Calculated properties

Task: estimate the RPBE result for the (110) surface of Pt3Si in C2/m.
Answer: ΔE_H (RPBE) -0.41 eV, ΔE_S (RPBE) -0.97 eV and hydrogen adsorption energy minus sulfur adsorption energy calculated with the RPBE functional 0.55 eV

Task: estimate the r2SCAN result for trigonal Zr2N2Te in P-3m1, trigonal.
Answer: calculated VBM–CBM gap 0.0 eV

Task: estimate the HSE06+D3 result for CuAlTe2 in P-4m2.
Answer: calculated direct band gap 1.80 eV, density 5.47 g cm⁻³ and ΔE vs. competing phases 10 meV/atom
In experiments on CuAlTe2 (I-42d), the band gap is 2.06 eV. In experiments on CuAlTe2 (chalcopyrite, I-42d), the density is 5.5 g/cm³.

Q: What does PBE give for vaesite (NiS2)?
A: The magnetic moment is 0.0 μ_B/atom.

Q: What does r2SCAN give for hexagonal Cs2Mg2(SO4)3 in P6_3, hexagonal?
A: The volume per atom is 14 Å³/atom.

Q: What does r2SCAN give for rhombohedral TlAsF6 in R-3, rhombohedral?
A: The magnetic moment is 0.0 μ_B/atom.

Task: estimate the r2SCAN result for Al2O3: α-Al2O3 with 1 O and 4 H added, in charge state +2, structure 4dca7e.
Answer: ΔE vs. initial structure -2.40 eV

Q: What does r2SCAN give for tetragonal Ca2ZrNbSb2 in P-4m2, tetragonal?
A: The calculated VBM–CBM gap is 0.0 eV.

Q: What does the study of a defect (r2SCAN, against HSE06's band edges, with one trapped carrier's self-interaction removed) give for Li on Be's site in ZnBeS2 in P-4m2?
A: The E_form (mid-gap Fermi level, growth conditions favoring the defect) is -0.50 eV.

Task: estimate the HSE (33% exact exchange) defect energies with mass action result for phosphorus-doped ZnTe with a dopant concentration of 10^17.62 cm⁻³, grown at 1000 °C and anion share 0.31.
Answer: decimal logarithm of the hole number density per cubic centimetre 17.54, log10 of the solubility limit in cm⁻³ 19.54 and solute supersaturation Δμ -0.975 eV

Task: estimate the VASP (PBE) result for 30 µm of 2H-BN, doped to 2e15 cm⁻³ (remark: an upper limit).
Answer: log₁₀ tunnelling current density at breakdown -20 A/cm²

Q: What does our DFT code (PBEsol) give for Si: the Si(001) surface with 6 O added, structure 6d1ec9?
A: The ΔE vs. initial structure is -7.28 eV.

Task: estimate the r2SCAN result for tetragonal BaPtTl in P4/nmm, tetragonal.
Answer: density 10.21 g cm⁻³, cohesive energy Ec 3.84 eV/atom and electronic density of states at the Fermi level N(EF) 0.446 per eV per atom

Q: What does r2SCAN give for MoSe2: monolayer MoSe2 with 1 F, 2 Mo, 1 O and 2 H added, structure 6dc969?
A: The ΔE vs. initial structure is -1.25 eV.

Task: estimate the r2SCAN result for MoNi2P3 in P-3m1.
Answer: volume per atom 13 Å³/atom

Task: estimate the r2SCAN+rVV10 result for K2PdF4 in C2/m.
Answer: formation enthalpy -2.4 eV/atom